Simulation summary

Crystal, Functional, Nearest-neighbor Ir distance at the lowest-energy site [Å], "Vertical adatom height in the most favourable adsorption site, referenced to the clean surface's outermost atom [Å]", Bader charge in the most favourable adsorption site [e], Absolute Hirshfeld spin moment of the adatom at its most stable site [μB]
Mn/Ir(110) (single adatom), DFT (PBEsol), 2.47, 1.23, 0.71, 3.75